Calculated properties

Crystal & Space group & Case & Method & Surface energy [J/m2] \\
\hline
orthorhombic Ni₂InSb(100) slab & Pmn2₁ & 3.8 Å thick film & PBEsol & 1.1 \\